DFT results

1. TaWTe<sub>4</sub> (Pmn2<sub>1</sub>): r2SCAN+rVV10 interband ε2 (3 eV) 10, interband ε2 (5 eV) 13